DFT results

## Y₃Fe₂B₂N₃ in I4/mmm, #139
r2SCAN results
cell volume per atom: 12.2 Å³/atom

## Sr₂Pd₆InP in Pmmn, #59
r2SCAN results
cell volume per atom: 20.9 Å³/atom

## PbMgCd₂F₈ in P2/m, #10
r2SCAN results
cell volume per atom: 14.9 Å³/atom

## Hf6IrGa2 in P-62m
r2SCAN results
cell volume per atom: 19.8 Å³/atom

## In₄GaBi in P4/mmm, #123
r2SCAN results
cell volume per atom: 26.2 Å³/atom

## Ca₆Pt₂Ag in Immm, #71
r2SCAN results
cell volume per atom: 28.6 Å³/atom

## Li₈FeO₆ in P1̄, #2
r2SCAN+U results
cell volume per atom: 8.2 Å³/atom

## SrPd₄BiAs₂ in P4/mmm, #123
r2SCAN results
cell volume per atom: 20.4 Å³/atom

## BiMnO4 in I41/a
r2SCAN+U results
cell volume per atom: 12.5 Å³/atom

## Li₅InSe₄ in Pmmn, #59
r2SCAN results
cell volume per atom: 22.2 Å³/atom

## K₃ScSb₂O₆ in P3̄m1, #164
r2SCAN results
cell volume per atom: 17.5 Å³/atom

## Ag₇Au₅ in C2/m, #12
r2SCAN results
cell volume per atom: 17.5 Å³/atom

## Cs3Rb3CaCl8 in R-3m
r2SCAN+rVV10 results
cell volume per atom: 39.1 Å³/atom

## Nb₁₀Sn₃Ge₃ in Fmm2, #42
r2SCAN results
cell volume per atom: 17.9 Å³/atom

## Ti3RhPt2 in P4/mmm
r2SCAN results
cell volume per atom: 15.2 Å³/atom

## Sm₃Tb₅N₈ in R3̄m, #166
r2SCAN results
cell volume per atom: 15.4 Å³/atom